crystal	system	method	remark	mass-weighted displacement ΔQ between the charge states (0/-1) [amu^½ Å]	largest displacement of an atom between the charge states (0/-1) [Å]
hexagonal gallium nitride	Cd_Ga–Ca_Ga center, spin state with total moment 0 μB for defect charge 0 and 1 μB for defect charge -1	r2SCAN meta-GGA	the spin is unsure; may be a broken-symmetry spin state; depends on the cell's size	0.41	0.03